Q: What does Boltzmann equation in r2SCAN give for orthorhombic K2SiN2 [Ibam, orthorhombic] (temperature: 300)?
A: The mean lattice thermal conductivity in r2SCAN at 300 K is 6.91 W/(m K), the lattice thermal conductivity in its worst direction at 300 K by the Boltzmann equation in r2SCAN is 1.24 W/(m K), the ratio of the best direction's lattice thermal conductivity to the worst's at 300 K by the Boltzmann equation in r2SCAN is 14.48, the mean width of the phonons, as a share of their frequency, at 300 K by the Boltzmann equation in r2SCAN is 3.30 % and the share of the lattice thermal conductivity that is tunnelling between modes at 300 K by the Boltzmann equation in r2SCAN is 4.43 %.

Q: What does Boltzmann equation in r2SCAN give for tetragonal CuAg2AsS4 [I-42m, tetragonal] (temperature: 300)?
A: The mean lattice thermal conductivity in r2SCAN at 300 K is 0.68 W/(m K), the lattice thermal conductivity in its worst direction at 300 K by the Boltzmann equation in r2SCAN is 0.51 W/(m K), the ratio of the best direction's lattice thermal conductivity to the worst's at 300 K by the Boltzmann equation in r2SCAN is 1.49, the mean width of the phonons, as a share of their frequency, at 300 K by the Boltzmann equation in r2SCAN is 7.90 % and the share of the lattice thermal conductivity that is tunnelling between modes at 300 K by the Boltzmann equation in r2SCAN is 26.00 %.

Q: What does Boltzmann equation in r2SCAN give for tetragonal BeSiP2 [P-4m2, tetragonal] (temperature: 300)?
A: The mean lattice thermal conductivity in r2SCAN at 300 K is 144.8 W/(m K), the lattice thermal conductivity in its worst direction at 300 K by the Boltzmann equation in r2SCAN is 115.27 W/(m K), the ratio of the best direction's lattice thermal conductivity to the worst's at 300 K by the Boltzmann equation in r2SCAN is 1.38, the mean width of the phonons, as a share of their frequency, at 300 K by the Boltzmann equation in r2SCAN is 0.23 % and the share of the lattice thermal conductivity that is tunnelling between modes at 300 K by the Boltzmann equation in r2SCAN is 0.04 %.

Task: estimate the Boltzmann equation in r2SCAN result for tetragonal AlMgSiBAs4 [I-4, tetragonal] (temperature: 300).
Answer: mean lattice thermal conductivity in r2SCAN at 300 K 35.9 W/(m K), lattice thermal conductivity in its worst direction at 300 K by the Boltzmann equation in r2SCAN 33.13 W/(m K), ratio of the best direction's lattice thermal conductivity to the worst's at 300 K by the Boltzmann equation in r2SCAN 1.13, mean width of the phonons, as a share of their frequency, at 300 K by the Boltzmann equation in r2SCAN 0.39 % and share of the lattice thermal conductivity that is tunnelling between modes at 300 K by the Boltzmann equation in r2SCAN 0.18 %

Task: estimate the Boltzmann equation in r2SCAN result for trigonal MoGeSi [P3212, trigonal] (temperature: 300).
Answer: mean lattice thermal conductivity in r2SCAN at 300 K 9.7 W/(m K), lattice thermal conductivity in its worst direction at 300 K by the Boltzmann equation in r2SCAN 8.55 W/(m K), ratio of the best direction's lattice thermal conductivity to the worst's at 300 K by the Boltzmann equation in r2SCAN 1.41, mean width of the phonons, as a share of their frequency, at 300 K by the Boltzmann equation in r2SCAN 0.74 % and share of the lattice thermal conductivity that is tunnelling between modes at 300 K by the Boltzmann equation in r2SCAN 2.11 %

Q: What does Boltzmann equation in r2SCAN give for orthorhombic MgNaRbBr2Cl2 [Pmc21, orthorhombic] (temperature: 300)?
A: The mean lattice thermal conductivity in r2SCAN at 300 K is 0.69 W/(m K), the lattice thermal conductivity in its worst direction at 300 K by the Boltzmann equation in r2SCAN is 0.53 W/(m K), the ratio of the best direction's lattice thermal conductivity to the worst's at 300 K by the Boltzmann equation in r2SCAN is 1.88, the mean width of the phonons, as a share of their frequency, at 300 K by the Boltzmann equation in r2SCAN is 6.85 % and the share of the lattice thermal conductivity that is tunnelling between modes at 300 K by the Boltzmann equation in r2SCAN is 34.05 %.

Task: estimate the Boltzmann equation in r2SCAN result for triclinic InCsSi7Te12 [P1, triclinic] (temperature: 300).
Answer: mean lattice thermal conductivity in r2SCAN at 300 K 0.18 W/(m K), lattice thermal conductivity in its worst direction at 300 K by the Boltzmann equation in r2SCAN 0.16 W/(m K), ratio of the best direction's lattice thermal conductivity to the worst's at 300 K by the Boltzmann equation in r2SCAN 1.21, mean width of the phonons, as a share of their frequency, at 300 K by the Boltzmann equation in r2SCAN 4.98 % and share of the lattice thermal conductivity that is tunnelling between modes at 300 K by the Boltzmann equation in r2SCAN 45.23 %

Q: What does Boltzmann equation in r2SCAN give for orthorhombic BeSiAs2 [Pmc21, orthorhombic] (temperature: 300)?
A: The mean lattice thermal conductivity in r2SCAN at 300 K is 110.5 W/(m K), the lattice thermal conductivity in its worst direction at 300 K by the Boltzmann equation in r2SCAN is 94.96 W/(m K), the ratio of the best direction's lattice thermal conductivity to the worst's at 300 K by the Boltzmann equation in r2SCAN is 1.45, the mean width of the phonons, as a share of their frequency, at 300 K by the Boltzmann equation in r2SCAN is 0.25 % and the share of the lattice thermal conductivity that is tunnelling between modes at 300 K by the Boltzmann equation in r2SCAN is 0.03 %.